Relaxed structures from a DFT study of an adlayer of CN on Al-terminated Ni2Al3(10-11)

They can include metastable forms and reference structures, such as a clean host or a free molecule. Learned potentials proposed many of the starting structures, and made any amorphous part.

A slab (Al60C14N14Ni30), relaxed in rev-vdW-DF2 with the first 50 atoms held:
118
Lattice="11.7163 0 0 -5.5533 10.3166 0 0 0 25" pbc="T T F"
Al 5.361 1.13 6
Al 1.908 3.193 6
Al -1.546 5.256 6
Al 6.716 7.32 6
Al 3.262 9.383 6
Al 2.685 0.572 6.107
Al 8.154 1.882 6.054
Al -0.769 2.635 6.107
Al 4.7 3.946 6.054
Al 7.493 4.698 6.107
Al 1.246 6.009 6.054
Al 4.039 6.762 6.107
Al -2.208 8.072 6.054
Al 0.585 8.825 6.107
Al 6.055 10.136 6.054
Ni 9.837 0.777 7.418
Ni 6.383 2.841 7.418
Ni 2.929 4.904 7.418
Ni -0.524 6.967 7.418
Ni -3.978 9.031 7.418
Ni 7.162 0.221 7.528
Ni 3.708 2.284 7.528
Ni 0.254 4.348 7.528
Ni -3.2 6.411 7.528
Ni 5.063 8.474 7.528
Al 2.598 0.427 8.839
Al -0.856 2.49 8.839
Al 7.407 4.553 8.839
Al 3.953 6.617 8.839
Al 0.499 8.68 8.839
Al 5.391 1.179 8.892
Al 8.184 1.932 8.946
Al 1.937 3.243 8.892
Al 4.73 3.995 8.946
Al -1.517 5.306 8.892
Al 1.276 6.059 8.946
Al 6.746 7.369 8.892
Al -2.178 8.122 8.946
Al 3.292 9.433 8.892
Al 6.085 10.185 8.946
Ni 7.074 0.074 10.257
Ni 3.62 2.138 10.257
Ni 0.166 4.201 10.257
Ni -3.287 6.264 10.257
Ni 4.975 8.328 10.257
Ni 0.945 1.582 10.366
Ni 9.207 3.645 10.366
Ni 5.753 5.708 10.366
Ni 2.299 7.771 10.366
Ni -1.155 9.835 10.366
Al 2.619 0.415 11.636
Al 6.04 10.057 11.633
Al 5.437 1.25 11.749
Al 8.116 1.747 11.657
Al 2.011 3.331 11.685
Al 4.674 3.862 11.69
Al 7.401 4.574 11.715
Al -1.546 5.361 11.739
Al 1.155 5.91 11.665
Al 3.96 6.622 11.694
Al -2.299 8.007 11.736
Al 0.471 8.725 11.745
Al 3.316 9.457 11.723
Al -0.813 2.549 11.79
Al 6.774 7.383 11.85
Ni 0.958 1.52 13.002
Ni 9.097 3.422 12.983
Ni 2.119 7.622 13.112
Ni 6.47 2.931 13.221
Ni 2.971 4.958 13.163
Ni 5.664 5.567 13.228
Ni -0.515 6.969 13.192
Ni -3.892 9.259 13.238
Ni -1.249 9.753 13.217
Ni 9.994 0.717 13.256
C 4.951 9.356 14.07
Al -0.949 4.444 14.243
Al 2.908 1.083 14.3
N 6.144 8.828 14.255
Al 1.56 3.371 14.415
Al 3.85 6.667 14.422
Al 5.589 1.136 14.513
Al 7.665 4.643 14.54
Al 3.059 9.429 14.454
Al 8.27 1.889 14.552
Al 4.553 3.744 14.557
Al 1.264 5.92 14.602
Al 0.49 8.667 14.65
Al 0.184 0.407 14.829
C -1.396 6.305 14.932
C -2.855 6.222 14.963
Al 6.441 7.117 14.996
N -0.87 7.525 15.261
Al -2.33 8.733 15.284
N -3.499 7.298 15.389
C 2.83 0.388 16.228
C 1.734 9.082 16.221
C 4.554 7.055 16.252
N 5.732 1.104 16.365
C 1.04 3.21 16.375
C 8.853 2.18 16.474
C 4.146 3.845 16.466
C 7.201 4.53 16.46
C 1.332 6.213 16.537
N 2.837 9.405 16.509
N -0.037 0.114 16.687
N 5.516 7.365 16.857
N -2.503 9.804 16.969
N 0.465 3.131 17.395
C 5.933 1.135 17.535
N 9.441 2.35 17.469
N 3.684 3.83 17.539
N 7.069 4.616 17.618
N 1.365 6.402 17.688
C -0.245 0.538 17.753
Al -0.753 2.316 18.565
C -0.826 2.713 20.414
N -0.867 2.936 21.554

A slab (Al60C14N14Ni30), relaxed in rev-vdW-DF2 with the first 50 atoms held:
118
Lattice="11.7163 0 0 -5.5533 10.3166 0 0 0 25" pbc="T T F"
Al 5.361 1.13 6
Al 1.908 3.193 6
Al -1.546 5.256 6
Al 6.716 7.32 6
Al 3.262 9.383 6
Al 2.685 0.572 6.107
Al 8.154 1.882 6.054
Al -0.769 2.635 6.107
Al 4.7 3.946 6.054
Al 7.493 4.698 6.107
Al 1.246 6.009 6.054
Al 4.039 6.762 6.107
Al -2.208 8.072 6.054
Al 0.585 8.825 6.107
Al 6.055 10.136 6.054
Ni 9.837 0.777 7.418
Ni 6.383 2.841 7.418
Ni 2.929 4.904 7.418
Ni -0.524 6.967 7.418
Ni -3.978 9.031 7.418
Ni 7.162 0.221 7.528
Ni 3.708 2.284 7.528
Ni 0.254 4.348 7.528
Ni -3.2 6.411 7.528
Ni 5.063 8.474 7.528
Al 2.598 0.427 8.839
Al -0.856 2.49 8.839
Al 7.407 4.553 8.839
Al 3.953 6.617 8.839
Al 0.499 8.68 8.839
Al 5.391 1.179 8.892
Al 8.184 1.932 8.946
Al 1.937 3.243 8.892
Al 4.73 3.995 8.946
Al -1.517 5.306 8.892
Al 1.276 6.059 8.946
Al 6.746 7.369 8.892
Al -2.178 8.122 8.946
Al 3.292 9.433 8.892
Al 6.085 10.185 8.946
Ni 7.074 0.074 10.257
Ni 3.62 2.138 10.257
Ni 0.166 4.201 10.257
Ni -3.287 6.264 10.257
Ni 4.975 8.328 10.257
Ni 0.945 1.582 10.366
Ni 9.207 3.645 10.366
Ni 5.753 5.708 10.366
Ni 2.299 7.771 10.366
Ni -1.155 9.835 10.366
Al 4.65 3.864 11.645
Al 1.217 5.913 11.639
Al -2.319 8.021 11.638
Al 2.574 0.429 11.667
Al 5.423 1.227 11.741
Al 8.112 1.76 11.664
Al -0.82 2.545 11.741
Al 1.994 3.325 11.737
Al 7.438 4.533 11.686
Al -1.478 5.362 11.705
Al 0.423 8.647 11.66
Al 6.038 10.068 11.654
Al 6.773 7.367 11.785
Al 3.314 9.467 11.759
Al 4.034 6.713 11.862
Ni 2.124 7.672 13.022
Ni 9.158 3.386 13.144
Ni 5.744 5.467 13.08
Ni 0.84 1.585 13.191
Ni 6.458 2.859 13.181
Ni 2.974 5.051 13.196
Ni -3.923 9.136 13.197
Ni -1.292 9.747 13.177
Ni 9.97 0.785 13.276
Ni -0.793 7.105 13.324
C 4.792 9.372 13.908
N 5.927 8.749 14.18
Al 2.881 1.045 14.291
C -2.47 6.76 14.263
Al 4.598 3.762 14.425
Al -1.469 5.109 14.396
Al 0.555 8.844 14.355
Al 5.497 1.139 14.529
Al 1.769 3.43 14.461
Al 7.505 4.548 14.457
Al 1.199 6.082 14.461
Al 8.071 1.712 14.56
N -3.462 7.545 14.633
Al 3.028 9.271 14.697
Al -0.937 2.465 14.825
Al 6.346 7.011 14.777
Al 0.392 0.074 14.905
Al -2.14 8.756 15.255
C 2.463 0.214 16.087
C -0.958 3.975 16.188
C -0.158 8.398 16.201
C 7.64 5.194 16.308
N 5.393 0.983 16.382
C 10.969 1.125 16.392
C 4.92 3.83 16.407
C 1.426 6.329 16.447
N 5.297 7.04 16.407
C 8.31 2.098 16.478
C 1.91 3.294 16.479
N -1.115 5.097 16.523
C 2.975 9.189 16.65
N 11.323 0.055 16.757
N -1.108 8.144 16.86
N -3.253 9.741 16.963
C 4.569 6.615 17.209
N 7.696 5.717 17.351
C 5.325 0.917 17.565
N 8.538 2.364 17.594
N 2.171 3.604 17.592
N 4.804 4.012 17.568
N 1.814 6.238 17.557
Al 3.31 5.139 17.804
N 2.852 9.077 17.805

A slab (Al60C14N14Ni30), relaxed in rev-vdW-DF2 with the first 50 atoms held:
118
Lattice="11.7163 0 0 -5.5533 10.3166 0 0 0 25" pbc="T T F"
Al 5.361 1.13 6
Al 1.908 3.193 6
Al -1.546 5.256 6
Al 6.716 7.32 6
Al 3.262 9.383 6
Al 2.685 0.572 6.107
Al 8.154 1.882 6.054
Al -0.769 2.635 6.107
Al 4.7 3.946 6.054
Al 7.493 4.698 6.107
Al 1.246 6.009 6.054
Al 4.039 6.762 6.107
Al -2.208 8.072 6.054
Al 0.585 8.825 6.107
Al 6.055 10.136 6.054
Ni 9.837 0.777 7.418
Ni 6.383 2.841 7.418
Ni 2.929 4.904 7.418
Ni -0.524 6.967 7.418
Ni -3.978 9.031 7.418
Ni 7.162 0.221 7.528
Ni 3.708 2.284 7.528
Ni 0.254 4.348 7.528
Ni -3.2 6.411 7.528
Ni 5.063 8.474 7.528
Al 2.598 0.427 8.839
Al -0.856 2.49 8.839
Al 7.407 4.553 8.839
Al 3.953 6.617 8.839
Al 0.499 8.68 8.839
Al 5.391 1.179 8.892
Al 8.184 1.932 8.946
Al 1.937 3.243 8.892
Al 4.73 3.995 8.946
Al -1.517 5.306 8.892
Al 1.276 6.059 8.946
Al 6.746 7.369 8.892
Al -2.178 8.122 8.946
Al 3.292 9.433 8.892
Al 6.085 10.185 8.946
Ni 7.074 0.074 10.257
Ni 3.62 2.138 10.257
Ni 0.166 4.201 10.257
Ni -3.287 6.264 10.257
Ni 4.975 8.328 10.257
Ni 0.945 1.582 10.366
Ni 9.207 3.645 10.366
Ni 5.753 5.708 10.366
Ni 2.299 7.771 10.366
Ni -1.155 9.835 10.366
Al 4.626 3.841 11.63
Al -2.314 8.029 11.61
Al 2.606 0.454 11.673
Al 8.08 1.774 11.677
Al 1.956 3.325 11.741
Al 7.421 4.531 11.665
Al -1.471 5.342 11.737
Al 1.227 5.965 11.652
Al 0.484 8.672 11.748
Al 3.354 9.512 11.673
Al 6.067 10.042 11.657
Al 5.411 1.227 11.751
Al -0.847 2.491 11.755
Al 3.999 6.657 11.79
Al 6.749 7.389 11.816
Ni 5.681 5.436 13.042
Ni 9.153 3.43 13.124
Ni 0.827 1.487 13.181
Ni 6.447 2.882 13.175
Ni 2.953 5.021 13.186
Ni 2.396 7.834 13.233
Ni -3.838 9.17 13.182
Ni -1.255 9.713 13.164
Ni 9.757 0.747 13.305
Ni -0.913 7.088 13.346
C 4.023 9.023 13.701
C -2.727 6.737 14.283
N 5.084 8.534 14.309
Al 2.837 0.895 14.381
Al 4.601 3.715 14.422
Al 7.478 4.705 14.405
Al -1.587 5.152 14.441
Al 1.168 6.039 14.371
Al 5.626 1.012 14.481
Al 1.85 3.318 14.493
N -3.743 7.577 14.498
Al 0.43 8.662 14.523
Al 6.17 10.061 14.553
Al 8.075 2.014 14.675
Al 6.041 7.002 14.746
Al -0.863 2.369 14.779
Al 2.649 9.764 15.034
Al -2.144 8.581 15.159
C -0.902 3.894 16.117
C 2.571 0.023 16.195
N -0.471 8.329 16.247
C 11.135 0.984 16.297
C 7.638 5.136 16.317
C 1.507 6.244 16.326
C 5.378 0.998 16.435
C 4.939 3.793 16.392
N -1.074 5.02 16.438
C 1.928 3.242 16.53
N 5.901 10.184 16.539
C 8.388 2.169 16.608
N 5.362 6.965 16.554
N -3.034 9.346 16.835
C 2.975 9.25 16.882
N 7.794 5.545 17.4
N 1.92 6.19 17.425
C 4.672 6.581 17.409
C -0.518 8.065 17.419
N 5.243 0.952 17.595
N 2.205 3.579 17.629
N 4.825 3.971 17.552
N 8.71 2.212 17.73
Al 3.365 5.104 17.868
N 3.069 8.869 17.98

A slab (Al60C14N14Ni30), relaxed in rev-vdW-DF2 with the first 50 atoms held:
118
Lattice="11.7163 0 0 -5.5533 10.3166 0 0 0 25" pbc="T T F"
Al 5.361 1.13 6
Al 1.908 3.193 6
Al -1.546 5.256 6
Al 6.716 7.32 6
Al 3.262 9.383 6
Al 2.685 0.572 6.107
Al 8.154 1.882 6.054
Al -0.769 2.635 6.107
Al 4.7 3.946 6.054
Al 7.493 4.698 6.107
Al 1.246 6.009 6.054
Al 4.039 6.762 6.107
Al -2.208 8.072 6.054
Al 0.585 8.825 6.107
Al 6.055 10.136 6.054
Ni 9.837 0.777 7.418
Ni 6.383 2.841 7.418
Ni 2.929 4.904 7.418
Ni -0.524 6.967 7.418
Ni -3.978 9.031 7.418
Ni 7.162 0.221 7.528
Ni 3.708 2.284 7.528
Ni 0.254 4.348 7.528
Ni -3.2 6.411 7.528
Ni 5.063 8.474 7.528
Al 2.598 0.427 8.839
Al -0.856 2.49 8.839
Al 7.407 4.553 8.839
Al 3.953 6.617 8.839
Al 0.499 8.68 8.839
Al 5.391 1.179 8.892
Al 8.184 1.932 8.946
Al 1.937 3.243 8.892
Al 4.73 3.995 8.946
Al -1.517 5.306 8.892
Al 1.276 6.059 8.946
Al 6.746 7.369 8.892
Al -2.178 8.122 8.946
Al 3.292 9.433 8.892
Al 6.085 10.185 8.946
Ni 7.074 0.074 10.257
Ni 3.62 2.138 10.257
Ni 0.166 4.201 10.257
Ni -3.287 6.264 10.257
Ni 4.975 8.328 10.257
Ni 0.945 1.582 10.366
Ni 9.207 3.645 10.366
Ni 5.753 5.708 10.366
Ni 2.299 7.771 10.366
Ni -1.155 9.835 10.366
Al 1.206 5.868 11.631
Al 0.449 8.627 11.618
Al 2.581 0.43 11.665
Al 5.438 1.242 11.719
Al 8.123 1.747 11.655
Al -0.836 2.482 11.701
Al 1.995 3.299 11.744
Al 4.65 3.877 11.656
Al 7.423 4.557 11.683
Al -1.485 5.354 11.726
Al -2.316 8.034 11.655
Al 6.008 10.049 11.662
Al 4.03 6.701 11.833
Al 6.755 7.394 11.786
Al 3.248 9.443 11.894
Ni 2.106 7.544 13.014
Ni 9.133 3.435 13.085
Ni 5.742 5.518 13.106
Ni -1.2 9.773 13.132
Ni 0.877 1.499 13.195
Ni 6.458 2.871 13.161
Ni 2.978 5.041 13.221
Ni -3.944 9.191 13.206
Ni 9.975 0.732 13.313
Ni -0.702 7.125 13.338
C -2.421 6.812 14.146
Al 0.725 8.972 14.216
C 4.695 9.403 14.233
Al 2.883 0.941 14.316
Al 4.627 3.798 14.448
N -3.401 7.651 14.367
Al 5.471 1.201 14.527
Al 8.136 1.647 14.502
Al -0.846 2.562 14.483
Al 1.828 3.371 14.457
Al 7.482 4.46 14.48
Al -1.512 5.14 14.486
Al 1.124 6.004 14.504
N 5.898 8.87 14.505
Al 6.495 7.099 14.72
Al 3.313 8.178 14.905
Al -1.911 8.692 15.143
Al 0.278 0.23 15.169
C 1.601 9.204 15.986
C 2.359 0.068 16.062
C -1.098 3.685 16.139
C 7.386 5.49 16.198
N 4.229 7.126 16.252
N 5.21 0.927 16.358
C 8.019 2.187 16.386
C 4.894 3.869 16.444
C 1.886 3.112 16.457
N -1.411 4.752 16.544
C 1.201 6.143 16.517
N 2.617 9.289 16.589
N 7.069 6.532 16.651
C 11.145 0.789 16.836
C -1.34 8.077 16.89
N -3.751 9.771 16.912
C 4.055 6.576 17.272
N 7.814 2.735 17.398
C 5.002 0.846 17.524
N 2.093 3.326 17.604
N 4.717 4.021 17.603
N 1.542 5.955 17.632
N 10.712 1.125 17.866
Al 3.084 4.905 17.905
N -0.981 7.692 17.93

A slab (Al60C15N15Ni30), relaxed in rev-vdW-DF2 with the first 50 atoms held:
120
Lattice="11.7163 0 0 -5.5533 10.3166 0 0 0 25" pbc="T T F"
Al 5.361 1.13 6
Al 1.908 3.193 6
Al -1.546 5.256 6
Al 6.716 7.32 6
Al 3.262 9.383 6
Al 2.685 0.572 6.107
Al 8.154 1.882 6.054
Al -0.769 2.635 6.107
Al 4.7 3.946 6.054
Al 7.493 4.698 6.107
Al 1.246 6.009 6.054
Al 4.039 6.762 6.107
Al -2.208 8.072 6.054
Al 0.585 8.825 6.107
Al 6.055 10.136 6.054
Ni 9.837 0.777 7.418
Ni 6.383 2.841 7.418
Ni 2.929 4.904 7.418
Ni -0.524 6.967 7.418
Ni -3.978 9.031 7.418
Ni 7.162 0.221 7.528
Ni 3.708 2.284 7.528
Ni 0.254 4.348 7.528
Ni -3.2 6.411 7.528
Ni 5.063 8.474 7.528
Al 2.598 0.427 8.839
Al -0.856 2.49 8.839
Al 7.407 4.553 8.839
Al 3.953 6.617 8.839
Al 0.499 8.68 8.839
Al 5.391 1.179 8.892
Al 8.184 1.932 8.946
Al 1.937 3.243 8.892
Al 4.73 3.995 8.946
Al -1.517 5.306 8.892
Al 1.276 6.059 8.946
Al 6.746 7.369 8.892
Al -2.178 8.122 8.946
Al 3.292 9.433 8.892
Al 6.085 10.185 8.946
Ni 7.074 0.074 10.257
Ni 3.62 2.138 10.257
Ni 0.166 4.201 10.257
Ni -3.287 6.264 10.257
Ni 4.975 8.328 10.257
Ni 0.945 1.582 10.366
Ni 9.207 3.645 10.366
Ni 5.753 5.708 10.366
Ni 2.299 7.771 10.366
Ni -1.155 9.835 10.366
Al 2.588 0.401 11.633
Al -0.845 2.544 11.638
Al 5.971 10.038 11.63
Al 5.421 1.226 11.711
Al 8.11 1.764 11.674
Al 4.641 3.857 11.665
Al 7.398 4.533 11.652
Al 1.181 5.915 11.736
Al 6.795 7.407 11.724
Al -2.271 7.958 11.713
Al 2.007 3.288 11.757
Al 4.002 6.669 11.822
Al 3.327 9.501 11.793
Al -1.521 5.374 11.865
Al 0.498 8.736 11.861
Ni 0.85 1.43 13.03
Ni 9.068 3.498 13.016
Ni 2.232 7.657 13.011
Ni 5.726 5.52 13.081
Ni -1.354 9.68 13.084
Ni 6.425 2.866 13.223
Ni 2.978 4.949 13.237
Ni -4.048 9.13 13.191
Ni 10.05 1.038 13.314
Ni -0.506 7.107 13.645
C -0.487 2.392 14.014
Al 2.635 0.548 14.367
Al 5.314 1.132 14.36
Al 7.482 4.634 14.397
Al 6.295 7.396 14.356
Al 1.711 3.374 14.492
Al 4.694 3.889 14.528
Al 3.338 9.206 14.458
Al 8.194 1.854 14.601
Al -1.236 5.011 14.592
Al 6.054 10.14 14.606
Al 1.512 6.2 14.673
Al -2.561 8.027 14.657
N -0.209 3.404 14.778
C 7.4 0.049 15.192
N 0.619 10.175 15.488
C 4.529 8.093 15.714
Al -0.1 8.432 15.679
N 7.602 7.248 15.856
C 2.479 1.732 15.965
C 8.663 4.779 16.02
N -1.995 8.984 16.32
N 2.212 2.797 16.418
C 5.032 4.417 16.41
N -1.986 5.024 16.483
C -0.068 0.282 16.566
C 8.603 2.012 16.594
C 2.012 5.995 16.623
N 4.724 7.64 16.804
C 7.333 7.219 17.028
C -2.228 9.639 17.292
N 5.085 5.073 17.373
C 0.454 8.135 17.54
N 2.638 6.043 17.606
N -0.32 0.594 17.663
N 8.907 1.778 17.7
Al 4.309 6.579 18.385
N 0.711 8.238 18.671
Al 10.089 1.046 18.961
N 3.801 8.363 19.115
C 3.923 9.502 19.284
N 4.95 6.028 19.985
C -1.072 2.186 20.379
C 5.428 5.644 20.995
N -0.702 2.904 21.216

A slab (Al60C15N15Ni30), relaxed in rev-vdW-DF2 with the first 50 atoms held:
120
Lattice="11.7163 0 0 -5.5533 10.3166 0 0 0 25" pbc="T T F"
Al 5.361 1.13 6
Al 1.908 3.193 6
Al -1.546 5.256 6
Al 6.716 7.32 6
Al 3.262 9.383 6
Al 2.685 0.572 6.107
Al 8.154 1.882 6.054
Al -0.769 2.635 6.107
Al 4.7 3.946 6.054
Al 7.493 4.698 6.107
Al 1.246 6.009 6.054
Al 4.039 6.762 6.107
Al -2.208 8.072 6.054
Al 0.585 8.825 6.107
Al 6.055 10.136 6.054
Ni 9.837 0.777 7.418
Ni 6.383 2.841 7.418
Ni 2.929 4.904 7.418
Ni -0.524 6.967 7.418
Ni -3.978 9.031 7.418
Ni 7.162 0.221 7.528
Ni 3.708 2.284 7.528
Ni 0.254 4.348 7.528
Ni -3.2 6.411 7.528
Ni 5.063 8.474 7.528
Al 2.598 0.427 8.839
Al -0.856 2.49 8.839
Al 7.407 4.553 8.839
Al 3.953 6.617 8.839
Al 0.499 8.68 8.839
Al 5.391 1.179 8.892
Al 8.184 1.932 8.946
Al 1.937 3.243 8.892
Al 4.73 3.995 8.946
Al -1.517 5.306 8.892
Al 1.276 6.059 8.946
Al 6.746 7.369 8.892
Al -2.178 8.122 8.946
Al 3.292 9.433 8.892
Al 6.085 10.185 8.946
Ni 7.074 0.074 10.257
Ni 3.62 2.138 10.257
Ni 0.166 4.201 10.257
Ni -3.287 6.264 10.257
Ni 4.975 8.328 10.257
Ni 0.945 1.582 10.366
Ni 9.207 3.645 10.366
Ni 5.753 5.708 10.366
Ni 2.299 7.771 10.366
Ni -1.155 9.835 10.366
Al 4.677 3.844 11.64
Al 8.08 1.763 11.68
Al -0.886 2.511 11.719
Al 1.987 3.308 11.714
Al 7.424 4.525 11.682
Al -1.477 5.359 11.669
Al 1.237 5.907 11.712
Al 6.793 7.449 11.734
Al -2.285 8.011 11.691
Al 0.501 8.703 11.706
Al 6.003 10.042 11.675
Al 2.626 0.528 11.806
Al 5.421 1.224 11.763
Al 4.024 6.715 11.818
Al 3.303 9.483 11.793
Ni 5.775 5.538 13.031
Ni 0.747 1.496 13.052
Ni 9.051 3.424 13.149
Ni 3.112 4.957 13.139
Ni -0.572 7.001 13.073
Ni 2.175 7.672 13.111
Ni -1.216 9.736 13.114
Ni -3.868 9.139 13.182
Ni 9.847 0.818 13.302
Ni 6.39 2.884 13.261
Al 1.823 3.348 14.322
Al -1.725 5.245 14.307
Al 7.003 7.263 14.422
Al 5.274 1.193 14.502
Al 0.424 8.568 14.503
Al 6.135 10.009 14.542
Al 8.044 1.752 14.639
Al 4.714 4.067 14.604
Al 7.417 4.577 14.562
Al 3.468 9.188 14.562
Al -0.905 2.405 14.743
Al 2.173 6.226 14.899
C -0.926 7.176 14.94
C -0.05 4.174 15.046
C 5.111 8.04 14.955
Al -2.6 9.759 15.067
N 0.865 4.954 15.237
C 6.538 0.015 15.644
N -1.704 6.508 15.731
C 2.476 1.247 15.804
N 2.171 2.379 15.892
N 5.664 7.463 15.932
N 1.085 9.294 16.232
C 4.869 1.629 16.426
C 5.02 4.59 16.525
C 8.028 4.615 16.492
C -5.135 10.103 16.493
C 8.034 1.84 16.609
C 3.635 9.393 16.622
C -0.84 2.517 16.722
N 2.393 6.464 16.765
C -1.903 9.097 16.885
N 8.645 4.92 17.452
N 5.189 5.287 17.451
Al -2.427 6.69 17.456
N 4.75 1.805 17.578
N 4.099 8.992 17.628
N -4.726 10.019 17.585
Al 4.937 7.254 17.728
N 7.909 1.804 17.77
N -0.646 2.891 17.811
C 2.999 6.632 17.75
N -1.602 8.382 17.77
N 7.816 7.175 18.556
C 6.678 7.37 18.694

A slab (Al60C15N15Ni30), relaxed in rev-vdW-DF2 with the first 50 atoms held:
120
Lattice="11.7163 0 0 -5.5533 10.3166 0 0 0 25" pbc="T T F"
Al 5.361 1.13 6
Al 1.908 3.193 6
Al -1.546 5.256 6
Al 6.716 7.32 6
Al 3.262 9.383 6
Al 2.685 0.572 6.107
Al 8.154 1.882 6.054
Al -0.769 2.635 6.107
Al 4.7 3.946 6.054
Al 7.493 4.698 6.107
Al 1.246 6.009 6.054
Al 4.039 6.762 6.107
Al -2.208 8.072 6.054
Al 0.585 8.825 6.107
Al 6.055 10.136 6.054
Ni 9.837 0.777 7.418
Ni 6.383 2.841 7.418
Ni 2.929 4.904 7.418
Ni -0.524 6.967 7.418
Ni -3.978 9.031 7.418
Ni 7.162 0.221 7.528
Ni 3.708 2.284 7.528
Ni 0.254 4.348 7.528
Ni -3.2 6.411 7.528
Ni 5.063 8.474 7.528
Al 2.598 0.427 8.839
Al -0.856 2.49 8.839
Al 7.407 4.553 8.839
Al 3.953 6.617 8.839
Al 0.499 8.68 8.839
Al 5.391 1.179 8.892
Al 8.184 1.932 8.946
Al 1.937 3.243 8.892
Al 4.73 3.995 8.946
Al -1.517 5.306 8.892
Al 1.276 6.059 8.946
Al 6.746 7.369 8.892
Al -2.178 8.122 8.946
Al 3.292 9.433 8.892
Al 6.085 10.185 8.946
Ni 7.074 0.074 10.257
Ni 3.62 2.138 10.257
Ni 0.166 4.201 10.257
Ni -3.287 6.264 10.257
Ni 4.975 8.328 10.257
Ni 0.945 1.582 10.366
Ni 9.207 3.645 10.366
Ni 5.753 5.708 10.366
Ni 2.299 7.771 10.366
Ni -1.155 9.835 10.366
Al -0.853 2.533 11.631
Al 7.393 4.511 11.635
Al 6.008 10.035 11.623
Al 2.632 0.443 11.68
Al 8.049 1.767 11.652
Al 2 3.302 11.748
Al 4.625 3.861 11.717
Al 1.13 5.957 11.695
Al 6.818 7.444 11.669
Al -2.265 7.933 11.694
Al -1.546 5.333 11.845
Al 4.013 6.688 11.791
Al 3.336 9.522 11.788
Al 5.35 1.17 11.918
Al 0.495 8.739 11.855
Ni 0.851 1.429 13.048
Ni 9.018 3.421 13.022
Ni 5.794 5.599 13.02
Ni 2.258 7.686 12.995
Ni -3.945 9.141 13.131
Ni -1.368 9.568 13.146
Ni 2.922 5.045 13.187
Ni 10.047 1 13.267
Ni 6.361 2.92 13.326
Ni -0.594 7 13.41
C -0.534 2.36 13.995
Al 6.476 7.445 14.288
Al 1.592 3.491 14.387
Al 7.53 4.691 14.36
Al 2.686 0.443 14.523
Al 8.036 1.457 14.453
Al 3.659 8.951 14.479
Al 6.104 10.083 14.537
Al -1.276 5.01 14.585
Al 1.378 6.246 14.595
N -0.299 3.391 14.743
Al 4.655 4.413 14.661
Al 0.006 10.199 14.832
C 5.675 2.32 14.895
Al -2.213 8.056 15.043
C 2.04 9.816 15.208
N 5.31 1.575 15.777
C 2.547 1.983 15.761
N 7.66 7.269 15.823
C 8.644 4.702 16.013
C 4.391 7.813 15.985
N 1.133 9.345 16.069
N 2.249 3.028 16.237
N -2.588 9.622 16.291
C 8.395 1.859 16.42
C 11.51 0.143 16.506
N -2.006 4.867 16.512
C 1.855 6.255 16.784
N 4.814 7.043 16.786
C -1.313 7.467 16.882
C 7.569 7.204 17.021
Al 4.502 5.173 17.135
N 2.68 5.609 17.375
Al 1.163 8.053 17.361
C -2.66 10.146 17.36
N 8.789 1.802 17.52
N 11.162 0.35 17.607
N -0.565 7.57 17.789
N 5.413 4.431 18.519
N 2.284 8.818 18.7
Al 9.838 0.932 18.788
C 3.075 9.631 18.957
C 6.153 3.719 19.106
C 10.395 1.792 20.395
N -0.959 2.308 21.372
